Calculated properties

Substitutional W in diamond-cubic Ge (space group Fd-3m) was studied in DD-RSH-CAM, where its d_min(W–Ge), q = 0 equals 2.47 Å, its off-center distance of the W dopant, charge state 0 equals 0.12 Å, its d_min(W–Ge), q = -1 equals 2.43 Å and its off-center distance of the W dopant, charge state -1 equals 0.01 Å.
W on Ge's site in α-GeSe (space group Pnma) was studied in r2SCAN+rVV10 (remark: this charge state isn't settled), where its d_min(W–Ge), q = -2 equals 2.46 Å and its off-center distance of the W dopant, charge state -2 equals 0.89 Å.